Calculated properties

formula, symmetry, case, functional, work function Φ [eV]
Cr3CN (110) surface, No. 63, 10.5 Å thick film, LDA, 4.5
Ru2Co3Ni2 (010) surface, No. 8, 5.3 Å thick film, PBEsol, 5.0
WPt2Ge3 (010) surface, No. 26, 9.3 Å thick film, HSE06, 4.6
La6AlTe2, P-62m, "(10-10) surface, 7.5 Å film", r²SCAN, 2.9